First-principles data

Task: estimate the PET-OMat-S (machine-learned potential) result for LaNi₄Sn (Cmmm, orthorhombic) (remark: without LO-TO splitting).
Answer: highest-frequency Γ mode without LO–TO splitting 272 cm⁻¹

Task: estimate the r2SCAN result for Pd2Cd5Cu (Cmmm) (on the lattice of Pd2Cd5Au) (remark: without LO-TO splitting).
Answer: highest-frequency Γ mode without LO–TO splitting 170 cm⁻¹